As₂GaIn₂Sb [P3̄m1, #164] by r2SCAN => density of states within about 0.2 eV of the Fermi level 0.435 states/eV per atom, shear modulus (Hill average) 28.19 GPa, Young's modulus (Hill average) 74.07 GPa, elastic constant C11 100.7 GPa, elastic constant C12 49.95 GPa, elastic constant C13 48.86 GPa
Cu₆NbSe₈Ta [F4̄3m, #216] by optPBE-vdW => computed widest gap near the Fermi level 1.433 eV, computed gap between filled and empty levels 1.433 eV
CLa₅Pb₃ [P6₃/mcm, #193], N substitutional on C, sublattice concentration 1/4 by BEEF-vdW (remark: doubtful: it includes the strain energy of another functional's geometry) => substitution energy -2.34 eV
Cd₄Se₂Te₃Zn [Cm, #8] by r2SCAN => formation energy -0.62 eV per atom
AgGaZn(112̄0) slab [P3m1, #156], 4.4 Å thick film by LDA (remark: doubtful: it includes the strain energy of another functional's geometry) => surface energy 1.03 J/m²
PtPdSn4 [P4/mmm], neutral Pd interstitial, 24-atom cell, from the pure elements by PBEsol => formation energy 0.40 eV
AlCuIrPt [F4̄3m, #216], Fe substitutional on Pt, sublattice concentration 1/8 by r2SCAN => substitution energy 1.26 eV
V3Ag2SbS6 [P-62m], neutral V vacancy, 36-atom cell, from the pure elements by PBEsol => formation energy 5.05 eV